compound  symmetry  case  functional  remark  result
B-type Dy2O3  -  -  r2SCAN  -  avg. on-site spring constant k of Dy 255 N/m; avg. on-site spring constant k of O 170 N/m
α-PbF2  -  electrons in the conduction band  r2SCAN + spin-orbit coupling  -  thermopower at 600 K for a doping level of 1e+18 cm⁻³ -692 μV K⁻¹; thermopower at 600 K for a doping level of 1e+19 cm⁻³ -494 μV K⁻¹; thermopower at 600 K for a doping level of 1e+20 cm⁻³ -307 μV K⁻¹; thermopower at 600 K for a doping level of 1e+21 cm⁻³ -155 μV K⁻¹
Gd6WO12  R-3  -  r2SCAN  without LO-TO splitting  highest Γ-point phonon frequency 784 1/cm
Ho2O2S  P-3m1  evaluated at temperature T = 600 K  r2SCAN  -  phonon thermal conductivity (κph) 7.4 W/(m K); lattice thermal conductivity without isotope scattering 7.4 W/(m K); lattice thermal conductivity at a grain size of 100 nm 5.0 W/(m K); lattice contribution to the thermal diffusivity 3.0 mm²/s; volumetric heat capacity at constant volume 2.46 MJ/(m³ K); anharmonic linewidth/frequency (heat-capacity-weighted, %) 2.5
IrBr3  C2/m  -  r2SCAN + spin-orbit coupling  -  σ/τ in the direction of maximum conductivity at zero doping and T = 900 K 0.00047 ×10¹⁸ per Ω m s; relaxation-time-normalized conductivity at 900 K (undoped, second-highest principal value) 0.00035 ×10¹⁸ per Ω m s; lowest principal conductivity over scattering time at 900 K without doping 0.00029 ×10¹⁸ per Ω m s
HfSnS3  Pnma  evaluated at temperature T = 600 K  r2SCAN+rVV10  -  b-axis lattice thermal conductivity 2.1 W/(m K)
PrPS  Pnma  -  r2SCAN  without LO-TO splitting  highest Γ-point phonon frequency 436 1/cm
thiospinel CuTi2S4  -  -  r2SCAN  -  net magnetization 0.11 μB per atom